First-principles data

Crystal, Space group, Case, Theory, Remark, Result
AgAuN4Te2, P-1, -, r2SCAN+D3(BJ), doubtful, hole effective mass (harmonic mean over directions) 2.000 m0
triclinic Y4Sc2WO12, P1, -, HSE06, -, average bond length from Y to its 6 closest atoms 2.276 Å
monoclinic Co2P2SeS, P21, -, HSEsol, -, polycrystalline shear modulus in the Voigt-Reuss-Hill approximation 143.3 GPa; Hill Young's modulus E_H 333.5 GPa; max. Γ phonon freq. (computed cell) 491.1 cm-1; formation energy referenced to the P213 phases of CoPSe and CoPS 15.25 meV per atom; Poisson's ratio (Voigt–Reuss–Hill average) 0.164; longitudinal sound speed in the polycrystalline material 7.677 km s⁻¹
Ti2NbPd, Fm-3m, -, r2SCAN, -, volume per atom 16 Å3/atom
monoclinic Cd5ZnSe2S2Te2, Cm, -, HSE06, -, volume per atom 29 Å3/atom
trigonal AlSiO3, P-31m, -, DD-PBE0+SOC, -, calculated smallest direct gap 8.818 eV
Ag2PbSnS2Se2, C2, -, r2SCAN, -, softest optical mode frequency at q = 0 (negative if unstable) 32.77 cm-1
tetragonal GaAl2BN4, I-42m, P = 9 GPa, PBEsol, -, softest optical mode frequency at q = 0 (negative if unstable) 266.9 cm-1; mean high-frequency relative permittivity 5.136; average lattice thermal conductivity at room temperature 92.99 W m-1 K-1; κ_L perpendicular to c at room temperature 98.56 W m-1 K-1; average lattice thermal conductivity of the isotopically pure crystal at room temperature 97.62 W m-1 K-1; polarization-averaged long-wavelength refractive index 2.266